rock-salt magnesia, substitutional zirconium impurity at the magnesium site (Zr_Mg), charge +1, spin 1/2, about D4h symmetry, nucleus: Zr with 6 O at 2.10 to 2.18 Å, part of the defect and with the most spin | PBEsol on HSE06 geometries | net spin on the atom (in its Voronoi cell): 0.644 electrons